DFT results

formula; system; theory; remark; mixing enthalpy ΔH_mix with respect to ZrSnS₂Se₂ and ZrSnS₂Te₂ in the same 2D structure [meV/atom]
ZrSnS₂TeSe; freestanding sheet; WC; doubtful: it includes the strain energy of another functional's geometry; 0.617